Relaxed structures from a DFT study of a regular Si-N bond near the interface of Si4O5N2 on Si(001)

They can include metastable forms and reference structures, such as a clean host or a free molecule. Learned potentials proposed many of the starting structures, and made any amorphous part.

A reaction's end (H8N22O55Si154), relaxed in r2SCAN:
239
Lattice="11.5491 0 0 0 11.5491 0 -0.5436 -0.5228 28.8671" pbc="T T T"
O 10.916 7.306 0.175
O 3.308 11.331 0.32
O 0.398 11.356 0.299
Si 10.303 11.424 0.496
Si 2.209 3.556 0.64
Si 9.312 3.852 0.576
O 5.143 6.028 0.591
Si 4.571 7.541 0.647
Si 4.951 11.255 0.62
Si 5.216 3.284 0.827
Si 9.467 7.457 1.005
Si 2.271 7.596 1.013
Si 1.85 11.357 1.116
Si 9.562 1.795 1.811
O 5.547 8.076 1.84
Si 5.468 5.242 2.036
Si 1.791 5.528 2.01
Si 9.548 9.59 1.96
Si 5.488 1.458 2.137
Si 1.837 1.834 2.226
Si 9.373 5.527 2.232
Si 5.528 9.668 2.285
Si 1.815 9.43 2.377
Si 7.582 1.727 3.262
Si 11.352 1.866 3.409
Si 7.382 5.615 3.415
Si 11.402 5.567 3.423
Si 7.61 9.662 3.386
Si 3.641 5.566 3.502
Si 11.334 9.466 3.512
Si 3.694 1.732 3.627
Si 3.682 9.575 3.74
Si 7.485 3.658 4.729
Si 7.486 7.62 4.701
Si 7.573 -0.058 4.817
Si 11.347 7.508 4.809
Si 11.355 11.458 4.784
Si 3.687 3.693 4.914
Si 11.369 3.712 4.857
Si 3.686 7.521 4.872
Si 3.63 -0.091 5.052
Si 9.394 7.543 6.129
Si 5.647 -0.112 6.22
Si 9.464 -0.096 6.191
Si 1.733 3.691 6.238
Si 5.632 3.682 6.213
Si 9.4 3.711 6.156
Si 1.723 7.547 6.187
Si 5.628 7.567 6.181
Si 1.655 -0.101 6.259
Si 5.633 5.637 7.548
Si 9.399 5.641 7.532
Si 1.691 9.488 7.54
Si 9.424 9.488 7.505
Si 1.705 1.794 7.623
Si 5.611 1.778 7.593
Si 9.432 1.806 7.566
Si 1.728 5.639 7.576
Si 5.602 9.492 7.55
Si 3.668 1.767 8.925
Si 7.518 1.774 8.947
Si 3.682 5.647 8.911
Si 7.516 5.644 8.946
Si 11.331 5.646 8.916
Si 3.635 9.51 8.872
Si 7.52 9.501 8.911
Si 11.33 9.499 8.901
Si 11.333 1.797 8.96
Si 3.647 -0.154 10.288
Si 7.502 -0.147 10.323
Si 11.333 -0.146 10.309
Si 3.67 3.696 10.26
Si 7.498 3.7 10.278
Si 11.337 3.719 10.292
Si 3.644 7.608 10.251
Si 7.509 7.594 10.282
Si 11.345 7.598 10.265
Si 1.742 3.673 11.614
Si 5.579 3.715 11.64
Si 9.404 3.676 11.631
Si 1.719 7.573 11.636
Si 9.438 7.62 11.633
Si 5.562 7.675 11.616
Si 1.73 -0.157 11.661
Si 5.552 -0.147 11.677
Si 9.421 -0.14 11.702
Si 1.729 5.597 12.938
Si 9.428 5.643 12.872
Si 5.512 5.722 12.874
Si 1.711 1.766 13.027
Si 5.543 1.785 13.02
Si 1.77 9.481 13.049
Si 9.405 1.79 13.066
Si 5.595 9.53 13.126
Si 9.411 9.497 13.09
Si 7.474 5.843 14.107
Si -0.235 5.441 14.232
Si 3.642 5.703 14.304
Si -0.204 1.702 14.426
Si 3.628 1.819 14.402
Si 7.448 1.78 14.409
Si -0.172 9.434 14.385
Si 3.661 9.479 14.499
Si 7.531 9.606 14.555
Si 7.283 3.929 15.342
Si -0.103 7.367 15.497
Si 3.531 3.804 15.705
Si 7.449 7.564 15.736
Si -0.196 -0.234 15.808
Si 3.692 -0.083 15.782
Si -0.236 3.607 15.814
Si 3.673 7.51 15.85
Si 7.606 0.002 16.046
Si 9.109 3.8 16.718
Si 5.473 4.495 16.79
Si 9.546 7.159 16.768
Si 1.73 0.168 17.037
Si 1.664 6.891 16.95
H 1.699 1.666 17.056
Si 1.689 4.382 17.092
Si 5.6 6.932 17.148
Si 5.547 -0.043 17.254
Si 9.673 -0.039 17.478
N 9.366 5.408 17.469
O 8.266 2.781 17.771
H 8.328 5.575 17.761
O 5.308 10.124 18.123
O 5.919 3.849 18.331
O 1.328 7.815 18.271
N 5.633 1.29 18.413
O 7.134 5.936 18.372
N 9.883 7.65 18.4
O 10.236 1.131 18.522
O 9.49 10.228 18.453
Si 6.863 2.522 18.579
O 1.996 3.696 18.559
H 6.736 5.06 18.653
O 5.628 7.595 18.663
Si 9.884 6.066 19.048
Si 1.845 -0.085 19.377
Si 9.389 8.923 19.414
O -0.227 5.464 19.451
Si 4.437 9.864 19.49
N 3.559 -0.159 19.609
O 3.359 8.667 19.574
Si 6.999 7.06 19.66
Si 1.777 8.367 19.722
Si 4.54 1.249 19.794
N 7.773 8.626 19.883
Si 10.874 1.328 20.028
N 1.055 1.472 19.952
Si 1.955 3.011 20.04
O 7.393 2.282 20.077
N 1.145 9.983 20.074
N 8.696 6.013 20.196
N 3.512 2.478 20.564
O 7.577 -0.345 20.759
H 6.234 6.602 20.823
O 1.399 7.109 20.752
O 10.325 9.041 20.786
O 5.423 9.672 20.756
O 10.581 0.009 20.906
O 10.166 2.521 20.873
Si 0.537 5.681 20.882
O 1.406 4.266 21.013
Si 7.025 9.691 20.989
Si 7.07 1.136 21.212
Si -0.137 10.206 21.2
N 5.39 1.103 21.338
Si 9.089 5.645 21.766
H 2.926 0.494 22.096
Si 3.91 1.578 22.074
N 10.837 5.82 22.084
O 8.657 4.149 22.244
Si 9.276 2.667 22.251
O 8.031 1.624 22.415
O 7.361 9.216 22.516
O 8.133 6.637 22.625
O 0.503 10.404 22.69
Si 7.259 7.798 23.3
O 5.662 7.437 23.36
O 10.204 2.419 23.543
O 3.98 2.037 23.638
H 1.307 4.713 23.798
Si 11.017 6.146 23.759
O 10.839 7.736 24.092
Si 1.013 10.907 24.177
H 7.092 4.415 24.321
O 3.243 8.091 24.34
O 2.526 -0.056 24.368
N 0.92 5.463 24.356
O 9.699 5.527 24.499
O 0.082 0.574 24.68
Si 4.728 7.515 24.681
Si 3.597 1.047 24.915
Si 10.496 1.684 24.947
N 7.857 7.765 24.914
N 0.897 9.495 25.132
N 7.138 4.96 25.171
Si 8.413 6.099 25.312
O 4.924 0.277 25.432
O 4.625 6.028 25.365
Si 10.926 8.762 25.352
O 9.808 9.925 25.43
Si 2.219 8.518 25.547
O 9.214 0.934 25.597
N 5.394 8.622 25.82
O 10.977 2.823 25.977
Si 1.385 5.571 26.008
Si 7.075 8.838 26.027
N 7.285 10.562 26.017
O 3.044 1.976 26.119
Si 5.758 5.151 26.164
O 1.836 7.104 26.248
Si 8.913 11.025 26.236
O 2.513 4.499 26.443
O 2.984 9.408 26.647
Si 5.948 -0.075 26.658
O 10.897 7.934 26.738
N 5.123 3.677 26.796
N 8.884 6.171 26.946
Si 3.429 3.294 27.021
N 0.028 5.277 27.035
Si 4.472 9.108 27.17
O 6.509 1.301 27.309
Si -0.383 3.635 27.354
O 6.305 6.04 27.42
Si 10.471 6.528 27.437
O 7.464 8.393 27.55
O 9.232 11.023 27.831
Si 6.103 2.759 27.928
Si 7.636 6.808 27.944
N 5.118 10.543 27.887
O 0.747 2.832 28.176
O 4.379 7.895 28.217
O 9.925 3.617 28.358
O 7.459 3.454 28.466
H 1.204 7.332 28.53
N 3.211 2.976 28.732

A reaction's end (H8N22O55Si154), relaxed in r2SCAN:
239
Lattice="11.5491 0 0 0 11.5491 0 -0.5436 -0.5228 28.8671" pbc="T T T"
O 10.925 7.294 0.148
O 3.321 11.333 0.325
O 0.415 11.358 0.297
Si 10.32 11.419 0.497
Si 9.312 3.846 0.558
O 5.166 6.035 0.587
Si 4.963 11.262 0.623
Si 2.204 3.571 0.655
Si 4.586 7.545 0.651
Si 5.205 3.294 0.822
Si 9.485 7.453 0.993
Si 2.287 7.598 1.011
Si 1.863 11.36 1.119
Si 9.581 1.793 1.804
O 5.572 8.082 1.834
Si 5.491 5.247 2.03
Si 1.809 5.538 2.02
Si 9.576 9.582 1.958
Si 5.505 1.468 2.129
Si 1.856 1.836 2.23
Si 9.402 5.522 2.216
Si 5.556 9.673 2.281
Si 1.839 9.432 2.378
Si 7.605 1.728 3.255
Si 11.373 1.865 3.408
Si 7.414 5.613 3.405
Si 11.423 5.569 3.424
Si 7.639 9.66 3.384
Si 3.67 5.572 3.499
Si 11.361 9.463 3.513
Si 3.718 1.733 3.626
Si 3.712 9.577 3.736
Si 7.523 3.66 4.721
Si 7.525 7.617 4.696
Si 7.607 -0.057 4.813
Si 11.381 7.507 4.812
Si 11.39 11.456 4.785
Si 3.724 3.697 4.906
Si 11.402 3.712 4.851
Si 3.724 7.523 4.869
Si 3.668 -0.091 5.049
Si 9.432 7.542 6.132
Si 5.685 -0.11 6.22
Si 9.502 -0.096 6.19
Si 1.771 3.694 6.226
Si 5.674 3.687 6.201
Si 9.439 3.711 6.153
Si 1.765 7.544 6.186
Si 5.669 7.565 6.177
Si 1.698 -0.105 6.257
Si 5.681 5.636 7.544
Si 9.446 5.637 7.533
Si 1.749 9.482 7.54
Si 5.651 9.49 7.545
Si 9.473 9.488 7.506
Si 1.756 1.799 7.607
Si 5.662 1.79 7.583
Si 9.483 1.808 7.563
Si 1.775 5.635 7.572
Si -0.154 1.798 8.948
Si 3.719 1.789 8.909
Si 7.569 1.78 8.939
Si -0.167 5.639 8.916
Si 3.732 5.641 8.907
Si 7.564 5.639 8.944
Si -0.159 9.495 8.895
Si 3.695 9.502 8.88
Si 7.568 9.499 8.907
Si -0.138 -0.145 10.294
Si 3.718 -0.131 10.256
Si 7.559 -0.142 10.308
Si -0.144 3.709 10.293
Si 3.724 3.702 10.273
Si 7.559 3.698 10.282
Si -0.142 7.594 10.259
Si 3.706 7.588 10.259
Si 7.566 7.589 10.275
Si 1.823 -0.131 11.637
Si 1.8 3.686 11.639
Si 5.642 3.7 11.646
Si 9.475 3.661 11.627
Si 1.778 7.566 11.639
Si 5.631 7.64 11.623
Si 9.499 7.62 11.62
Si 5.607 -0.129 11.659
Si 9.491 -0.138 11.663
Si 9.534 5.637 12.848
Si 5.613 5.686 12.907
Si 1.795 1.771 13.04
Si 5.622 1.781 13.043
Si 1.774 5.609 12.982
Si 1.868 9.503 13.003
Si 9.479 1.767 13.052
Si 5.633 9.533 13.071
Si 9.477 9.514 13.053
Si 7.614 5.769 14.114
Si -0.198 5.482 14.3
Si 3.724 5.675 14.312
Si -0.071 9.516 14.303
Si -0.136 1.724 14.415
Si 7.544 1.737 14.423
Si 3.709 1.813 14.436
Si 3.736 9.448 14.493
Si 7.552 9.651 14.461
Si 7.469 3.869 15.427
Si 0.023 7.513 15.456
Si 7.577 7.62 15.581
Si 3.628 3.809 15.742
Si -0.171 -0.211 15.789
Si 3.715 -0.128 15.787
Si -0.265 3.579 15.854
Si 3.784 7.474 15.871
Si 7.602 -0.069 16.07
H 8.993 5.285 16.406
Si 9.639 7.489 16.716
Si 5.65 4.43 16.784
O 9.686 5.778 16.918
Si 5.833 6.8 16.945
Si 1.734 6.885 16.934
Si 1.748 0.151 17.029
H 1.766 1.649 17.068
Si 9.07 3.291 17.081
Si 1.707 4.354 17.064
Si 5.506 -0.136 17.314
Si 9.667 -0.136 17.459
O 7.955 2.095 17.544
O 1.386 7.818 18.244
O 5.269 10.031 18.219
O 6.034 3.843 18.301
N 9.681 7.544 18.419
O 9.602 10.121 18.44
O 10.162 1.068 18.522
N 5.468 1.231 18.454
O 1.973 3.674 18.542
N 9.194 4.122 18.545
O 6.306 6.953 18.508
Si 6.723 2.402 18.569
Si 9.642 5.782 18.825
Si 1.786 -0.111 19.368
H 8.887 3.622 19.368
O -0.36 5.596 19.369
Si 9.391 8.858 19.452
O 3.402 8.601 19.636
Si 4.384 9.887 19.6
N 3.478 -0.184 19.692
Si 1.792 8.332 19.718
Si 4.427 1.244 19.843
N 0.98 1.445 19.933
Si 7.149 7.1 19.894
Si 10.809 1.26 20.032
Si 1.855 3.008 20.023
N 7.775 8.719 19.992
O 7.315 2.281 20.066
N 8.5 6.035 20.132
N 1.136 9.937 20.051
N 3.403 2.485 20.593
O 1.372 7.085 20.726
O 7.528 -0.277 20.837
Si 0.412 5.714 20.776
O 10.355 8.949 20.806
O 5.4 9.708 20.84
O 10.556 -0.077 20.893
O 10.078 2.424 20.901
O 1.247 4.269 20.941
H 6.139 6.899 20.936
Si 7.006 9.761 21.083
Si -0.132 10.139 21.195
Si 6.979 1.196 21.253
N 5.299 1.14 21.375
Si 9.006 5.683 21.706
N 10.739 5.869 22.011
H 2.836 0.528 22.144
Si 3.817 1.614 22.112
O 8.622 4.173 22.166
Si 9.207 2.678 22.271
O 7.912 1.708 22.467
O 8.088 6.687 22.589
O 7.327 9.277 22.609
O 0.532 10.363 22.669
Si 7.226 7.825 23.326
O 5.636 7.447 23.37
O 10.127 2.455 23.568
O 3.911 2.067 23.675
H 1.318 4.802 23.693
Si 10.957 6.161 23.697
O 10.791 7.751 24.049
Si 1 10.89 24.16
H 7.058 4.404 24.319
N 0.858 5.469 24.299
O 3.223 8.104 24.339
O 2.506 -0.068 24.396
O 9.652 5.537 24.459
O 0.042 0.563 24.595
Si 4.704 7.527 24.69
Si 3.569 1.044 24.939
Si 10.48 1.676 24.936
N 7.832 7.758 24.928
N 0.871 9.487 25.125
N 7.108 4.959 25.162
Si 8.385 6.092 25.31
Si 10.897 8.754 25.326
O 4.916 0.283 25.421
O 4.6 6.039 25.372
O 9.787 9.922 25.421
Si 2.192 8.51 25.547
O 9.211 0.93 25.613
N 5.375 8.634 25.824
O 11.022 2.784 25.967
Si 1.351 5.554 25.952
Si 7.057 8.84 26.041
N 7.275 10.562 26.026
O 3.027 1.947 26.165
Si 5.733 5.155 26.162
O 1.815 7.081 26.218
Si 8.904 11.019 26.242
O 2.479 4.474 26.384
Si 5.937 -0.068 26.652
O 10.877 7.913 26.702
O 2.953 9.39 26.659
N 5.099 3.682 26.79
N 8.868 6.157 26.939
Si 3.405 3.299 27.018
N 0.007 5.258 26.994
Si 4.45 9.117 27.172
O 6.498 1.311 27.298
Si -0.386 3.619 27.337
O 6.294 6.043 27.414
Si 10.459 6.511 27.411
O 7.454 8.389 27.558
O 9.239 11.005 27.834
Si 6.084 2.764 27.923
Si 7.629 6.801 27.945
N 5.103 10.553 27.878
O 0.728 2.844 28.203
O 4.38 7.905 28.222
O 9.888 3.591 28.296
O 7.434 3.458 28.483
H 1.218 7.321 28.525
N 3.197 3.007 28.735

A reaction's end (H8N22O55Si154), relaxed in r2SCAN:
239
Lattice="11.5491 0 0 0 11.5491 0 -0.5436 -0.5228 28.8671" pbc="T T T"
O 10.908 7.275 0.17
O 0.399 11.337 0.315
O 3.306 11.31 0.339
Si 10.304 11.404 0.513
Si 9.299 3.828 0.583
O 5.153 6.009 0.608
Si 4.949 11.236 0.641
Si 2.197 3.545 0.672
Si 4.574 7.52 0.666
Si 5.197 3.269 0.841
Si 9.466 7.43 1.014
Si 2.274 7.574 1.027
Si 1.849 11.338 1.135
Si 9.562 1.775 1.825
O 5.553 8.057 1.854
Si 1.793 5.513 2.037
Si 9.552 9.563 1.971
Si 5.473 5.221 2.053
Si 5.487 1.443 2.15
Si 1.839 1.814 2.248
Si 9.378 5.501 2.242
Si 5.534 9.649 2.302
Si 1.819 9.409 2.392
Si 7.585 1.707 3.278
Si 11.354 1.846 3.426
Si 11.403 5.546 3.442
Si 7.391 5.591 3.433
Si 7.618 9.639 3.403
Si 3.649 5.548 3.52
Si 11.338 9.441 3.526
Si 3.698 1.711 3.646
Si 3.688 9.553 3.755
Si 7.497 3.637 4.75
Si 7.498 7.597 4.72
Si 7.583 -0.079 4.833
Si 11.354 7.486 4.827
Si 11.362 11.435 4.797
Si 3.699 3.674 4.93
Si 11.378 3.691 4.874
Si 3.698 7.5 4.889
Si 3.641 11.435 5.067
Si 5.644 3.661 6.231
Si 9.414 3.689 6.179
Si 1.734 7.523 6.202
Si 5.64 7.545 6.2
Si 9.407 7.521 6.152
Si 5.658 11.415 6.237
Si 9.477 11.431 6.208
Si 1.745 3.672 6.252
Si 1.666 11.424 6.269
Si 9.444 9.468 7.526
Si 1.723 1.77 7.628
Si 5.626 1.756 7.609
Si 9.454 1.782 7.587
Si 1.744 5.618 7.593
Si 5.649 5.616 7.568
Si 9.418 5.619 7.557
Si 1.708 9.464 7.551
Si 5.617 9.471 7.568
Si 3.679 1.745 8.937
Si 3.698 5.625 8.931
Si 11.354 5.623 8.943
Si 3.648 9.488 8.887
Si 7.538 9.481 8.926
Si 11.357 9.476 8.921
Si 7.536 1.751 8.96
Si 11.364 1.771 8.976
Si 7.533 5.622 8.966
Si -0.175 -0.169 10.329
Si 3.66 -0.175 10.3
Si 7.524 -0.167 10.337
Si -0.175 3.688 10.312
Si 3.685 3.67 10.277
Si 7.522 3.674 10.293
Si -0.174 7.579 10.29
Si 3.661 7.589 10.27
Si 7.532 7.575 10.297
Si 9.437 3.639 11.636
Si 5.598 3.68 11.647
Si 9.462 7.601 11.647
Si 5.583 7.655 11.627
Si 1.764 -0.176 11.704
Si 5.565 -0.165 11.68
Si 9.456 -0.16 11.7
Si 1.772 3.653 11.653
Si 1.749 7.554 11.672
Si 9.479 5.608 12.861
Si 5.537 5.691 12.866
Si 5.563 1.754 13.035
Si 1.756 5.582 12.981
Si 1.747 1.751 13.078
Si 9.443 1.755 13.075
Si 1.805 9.458 13.098
Si 5.616 9.519 13.129
Si 9.449 9.49 13.094
Si 7.514 5.769 14.063
Si -0.215 5.435 14.267
Si 3.695 5.67 14.329
Si 7.48 1.721 14.402
Si -0.151 9.417 14.417
Si -0.183 1.705 14.459
Si 3.675 1.808 14.457
Si 3.715 9.457 14.547
Si 7.556 9.622 14.535
Si 7.326 3.855 15.31
Si -0.127 7.361 15.545
Si 7.527 7.545 15.609
Si -0.181 -0.24 15.83
Si 3.739 -0.103 15.84
Si 3.612 3.805 15.768
Si -0.266 3.61 15.854
Si 3.734 7.471 15.893
Si 7.623 -0.017 16.08
Si 9.066 3.856 16.77
Si 5.622 4.44 16.828
Si 9.486 7.083 16.793
Si 1.682 6.879 16.946
Si 1.75 0.171 17.049
Si 5.779 6.795 16.969
H 1.732 1.669 17.061
Si 1.699 4.371 17.081
Si 5.583 -0.043 17.338
N 9.287 5.427 17.43
Si 9.685 -0.04 17.497
O 8.303 2.759 17.805
O 1.365 7.844 18.248
O 5.361 10.107 18.235
O 6.038 3.949 18.379
N 9.768 7.633 18.434
N 5.654 1.337 18.461
O 6.281 6.972 18.529
O 9.474 10.235 18.485
O 10.251 1.116 18.551
Si 6.904 2.594 18.637
O 1.978 3.711 18.567
Si 9.7 6.004 18.965
Si 1.847 -0.057 19.386
Si 9.387 8.936 19.444
O 11.133 5.44 19.474
N 3.561 -0.107 19.647
O 3.413 8.661 19.581
Si 4.425 9.935 19.576
Si 1.804 8.372 19.706
Si 4.543 1.314 19.827
Si 7.143 7.063 19.902
N 1.053 1.485 19.974
Si 1.926 3.038 20.046
N 7.8 8.666 20.038
Si 10.874 1.32 20.057
O 7.411 2.312 20.138
N 8.482 5.918 20.141
N 1.185 9.986 20.076
N 3.5 2.548 20.581
O 1.359 7.096 20.697
O 7.55 -0.306 20.843
Si 0.443 5.698 20.834
O 10.372 9.021 20.785
O 5.406 9.694 20.838
O 10.608 -0.01 20.93
O 10.154 2.498 20.911
H 6.144 6.85 20.949
O 1.33 4.295 20.99
Si 7.01 9.74 21.096
Si -0.102 10.189 21.204
Si 7.049 1.187 21.273
N 5.367 1.163 21.379
H 4.903 4.415 21.367
Si 9.012 5.633 21.747
N 10.748 5.868 22.043
H 2.886 0.593 22.108
Si 3.896 1.659 22.117
O 8.644 4.146 22.246
Si 9.265 2.664 22.285
O 5.274 4.466 22.255
O 8.014 1.64 22.485
H 5.256 5.403 22.484
O 8.092 6.682 22.573
O 7.296 9.255 22.631
O 0.539 10.362 22.693
Si 7.227 7.8 23.339
O 5.636 7.38 23.386
O 10.198 2.435 23.575
O 3.957 2.042 23.698
H 1.264 4.726 23.745
Si 10.959 6.153 23.733
O 10.797 7.739 24.08
Si 1.014 10.878 24.184
H 7.017 4.414 24.301
N 0.86 5.452 24.323
O 2.523 -0.087 24.386
O 3.227 8.077 24.353
O 9.646 5.525 24.472
O 0.064 0.542 24.655
Si 4.703 7.496 24.715
Si 3.584 1.022 24.944
N 7.832 7.734 24.938
Si 10.493 1.658 24.957
N 0.879 9.47 25.145
N 7.097 4.938 25.164
Si 8.377 6.063 25.328
O 4.916 0.248 25.446
O 4.59 6.011 25.394
Si 10.904 8.743 25.356
O 9.789 9.905 25.444
O 9.209 0.913 25.608
Si 2.196 8.487 25.562
N 5.38 8.607 25.836
O 11.002 2.774 25.998
Si 1.349 5.533 25.978
N 7.275 10.539 26.043
Si 7.062 8.818 26.053
O 3.027 1.921 26.17
Si 5.728 5.123 26.175
O 1.813 7.061 26.234
Si 8.902 11.008 26.254
O 2.473 4.448 26.406
Si 5.936 -0.095 26.675
O 10.874 7.897 26.729
O 2.961 9.365 26.672
N 5.094 3.654 26.809
Si 3.4 3.268 27.031
N 0.004 5.242 27.022
N 8.863 6.131 26.954
Si 4.455 9.089 27.19
O 6.495 1.283 27.324
Si -0.394 3.603 27.367
O 6.29 6.012 27.426
Si 10.453 6.493 27.434
O 7.453 8.361 27.569
O 9.232 11.005 27.847
Si 6.079 2.739 27.943
N 5.104 10.522 27.901
Si 7.621 6.773 27.96
O 0.723 2.818 28.219
O 4.38 7.871 28.233
O 9.891 3.586 28.34
O 7.432 3.436 28.492
H 1.205 7.296 28.541
N 3.191 2.977 28.749

A reaction's end (H8N22O55Si154), relaxed in r2SCAN:
239
Lattice="11.5491 0 0 0 11.5491 0 -0.5436 -0.5228 28.8671" pbc="T T T"
O 10.92 7.283 0.199
O 0.405 11.352 0.318
O 3.314 11.33 0.35
Si 10.312 11.418 0.528
Si 9.309 3.84 0.57
O 5.144 6.027 0.602
Si 2.2 3.555 0.669
Si 4.573 7.54 0.674
Si 4.956 11.262 0.652
Si 5.2 3.28 0.842
Si 9.474 7.45 1.034
Si 2.275 7.592 1.037
Si 1.854 11.354 1.141
Si 9.574 1.793 1.825
O 5.564 8.073 1.854
Si 5.478 5.237 2.044
Si 1.802 5.526 2.034
Si 9.566 9.582 1.982
Si 5.5 1.462 2.157
Si 9.395 5.509 2.236
Si 1.846 1.83 2.25
Si 5.548 9.665 2.301
Si 1.829 9.427 2.399
Si 7.6 1.725 3.274
Si 11.363 1.864 3.425
Si 7.403 5.604 3.416
Si 11.415 5.561 3.437
Si 7.63 9.655 3.402
Si 3.66 5.564 3.514
Si 11.351 9.46 3.532
Si 3.709 1.73 3.645
Si 3.703 9.572 3.754
Si 7.513 3.655 4.737
Si 7.516 7.609 4.706
Si 7.601 -0.061 4.827
Si 11.369 7.5 4.822
Si 11.377 11.454 4.796
Si 3.714 3.693 4.924
Si 11.391 3.709 4.867
Si 3.713 7.516 4.881
Si 3.659 11.454 5.065
Si 9.421 7.534 6.142
Si 5.68 -0.113 6.228
Si 9.493 -0.1 6.204
Si 1.759 3.691 6.238
Si 5.665 3.682 6.214
Si 9.428 3.707 6.168
Si 1.751 7.537 6.192
Si 5.661 7.559 6.184
Si 1.683 -0.107 6.263
Si 9.435 5.633 7.546
Si 1.728 9.478 7.538
Si 5.644 9.486 7.546
Si 9.462 9.482 7.514
Si 1.738 1.794 7.613
Si 5.655 1.783 7.591
Si 9.472 1.803 7.577
Si 1.761 5.632 7.581
Si 5.673 5.632 7.552
Si 3.705 1.778 8.9
Si 3.721 5.638 8.906
Si 11.37 5.636 8.928
Si 3.678 9.503 8.86
Si 7.557 9.494 8.914
Si 11.376 9.491 8.903
Si -0.167 1.794 8.963
Si 7.559 1.775 8.952
Si 7.553 5.635 8.956
Si 3.692 -0.142 10.243
Si 3.691 7.599 10.237
Si -0.154 -0.151 10.305
Si 7.544 -0.15 10.316
Si -0.157 3.708 10.305
Si 3.713 3.689 10.255
Si 7.549 3.695 10.293
Si -0.157 7.591 10.268
Si 7.554 7.586 10.285
Si 1.81 -0.139 11.641
Si 5.574 -0.142 11.642
Si 1.801 3.674 11.628
Si 5.618 3.683 11.637
Si 9.462 3.662 11.645
Si 1.778 7.577 11.626
Si 5.602 7.649 11.608
Si 9.486 7.619 11.633
Si 9.476 -0.143 11.675
Si 1.813 5.613 12.94
Si 9.522 5.64 12.87
Si 5.562 5.685 12.864
Si 1.784 1.765 13.038
Si 5.588 1.757 13.026
Si 1.857 9.497 13.013
Si 9.459 1.762 13.061
Si 5.606 9.533 13.067
Si 9.463 9.509 13.069
Si 7.533 5.777 14.071
Si -0.123 5.491 14.252
Si 3.719 5.67 14.33
Si -0.079 9.511 14.318
Si -0.144 1.728 14.411
Si 7.5 1.716 14.4
Si 3.691 1.806 14.441
Si 3.723 9.435 14.509
Si 7.521 9.657 14.457
Si 7.372 3.848 15.348
H 9.446 5.48 15.5
Si 0.019 7.507 15.472
Si 7.503 7.627 15.562
Si -0.165 -0.201 15.781
Si 3.713 -0.135 15.794
Si -0.267 3.596 15.826
Si 3.603 3.798 15.759
Si 3.768 7.463 15.904
Si 7.602 -0.067 16.058
O 9.512 5.652 16.454
Si 9.568 7.339 16.625
Si 5.629 4.412 16.791
Si 9.026 3.556 16.936
Si 1.748 0.14 17.043
Si 5.823 6.771 16.979
Si 1.714 6.867 16.965
H 1.773 1.637 17.099
Si 1.68 4.341 17.079
Si 5.527 -0.145 17.297
Si 9.676 -0.166 17.437
O 8.05 2.218 17.513
O 5.301 10.013 18.198
O 6.042 3.824 18.299
N 9.619 7.375 18.338
O 1.374 7.756 18.311
O 9.655 9.992 18.308
N 5.527 1.221 18.433
Si 6.794 2.402 18.527
N 9.18 4.295 18.453
O 6.323 6.876 18.547
O 10.161 0.974 18.558
O 1.917 3.67 18.572
Si 9.664 5.803 19.053
H 8.945 3.703 19.244
Si 1.815 -0.135 19.382
Si 9.414 8.771 19.356
O -0.344 5.59 19.518
O 3.439 8.58 19.626
Si 4.42 9.871 19.58
N 3.518 -0.197 19.665
Si 4.468 1.238 19.811
Si 1.834 8.3 19.759
Si 7.156 7.08 19.929
N 7.809 8.691 19.942
Si 10.818 1.202 20.046
N 0.991 1.408 19.96
O 7.373 2.261 20.035
Si 1.86 2.981 20.047
N 1.189 9.911 20.084
N 8.523 6.049 20.288
N 3.423 2.456 20.578
O 10.408 8.87 20.693
O 7.568 -0.302 20.8
O 1.432 7.066 20.806
O 5.445 9.685 20.815
O 10.559 -0.139 20.908
O 10.098 2.389 20.9
Si 0.472 5.696 20.899
O 1.287 4.237 21.012
H 6.157 6.931 20.989
Si 7.054 9.735 21.048
Si 7.019 1.175 21.212
Si -0.119 10.079 21.182
N 5.341 1.132 21.342
Si 9.031 5.661 21.846
H 2.898 0.471 22.123
Si 3.856 1.579 22.09
N 10.772 5.853 22.113
O 8.654 4.133 22.223
Si 9.233 2.635 22.277
O 7.938 1.665 22.448
O 7.382 9.236 22.572
O 8.076 6.627 22.719
O 0.508 10.295 22.683
O 5.634 7.484 23.404
Si 7.23 7.83 23.368
O 10.151 2.416 23.573
O 3.93 2.032 23.656
H 1.273 4.725 23.799
Si 10.979 6.153 23.791
O 10.791 7.739 24.128
Si 0.995 10.862 24.161
O 2.499 -0.08 24.384
H 7.067 4.405 24.365
N 0.889 5.471 24.365
O 3.219 8.106 24.378
O 9.665 5.521 24.529
O 0.041 0.534 24.604
Si 4.702 7.536 24.726
Si 3.566 1.031 24.931
Si 10.495 1.659 24.955
N 7.83 7.775 24.974
N 7.111 4.966 25.204
N 0.871 9.484 25.161
O 4.903 0.271 25.443
O 4.604 6.045 25.398
Si 8.384 6.102 25.352
Si 10.9 8.758 25.391
O 9.786 9.921 25.47
O 9.223 0.932 25.644
Si 2.192 8.514 25.587
N 5.371 8.64 25.861
O 11.044 2.784 25.969
Si 1.363 5.561 26.019
O 3.025 1.959 26.143
Si 7.051 8.849 26.084
N 7.27 10.569 26.053
Si 5.732 5.16 26.197
O 1.819 7.09 26.272
Si 8.899 11.025 26.277
O 2.487 4.481 26.442
Si 5.927 -0.066 26.675
O 2.951 9.406 26.69
N 5.098 3.682 26.815
O 10.886 7.923 26.771
Si 3.408 3.285 27.036
N 0.005 5.257 27.041
N 8.866 6.173 26.98
Si 4.445 9.124 27.207
O 6.494 1.315 27.311
Si -0.388 3.609 27.351
O 6.29 6.05 27.449
Si 10.458 6.512 27.461
O 7.442 8.399 27.603
Si 6.08 2.764 27.946
N 5.101 10.559 27.909
O 9.223 11.014 27.868
Si 7.622 6.81 27.986
O 0.721 2.829 28.219
O 4.365 7.906 28.249
O 9.874 3.561 28.291
O 7.424 3.463 28.508
H 1.209 7.321 28.553
N 3.194 2.974 28.748
